compound	case	functional	remark	energy of the final state relative to the neutral dangling bond alone, H2 in the gas and a hole at the valence edge of Al0.25Ga0.75N [eV]
an N dangling bond (backed by two Ga and one Al) near the interface of Si3N4 on the polar faces of Al0.25Ga0.75N	1.0 Å into the Al0.25Ga0.75N from interface 2, the N face, (000-1), of Al0.25Ga0.75N against Si3N4, total charge +1, reaction: N-H + H on an anion → bare N + H2	r²SCAN	one path at one site in one model; the bonds that change differ from those named; the end was held apart, and is no minimum; a lower spin state wasn't relaxed; not checked against measurements	-0.56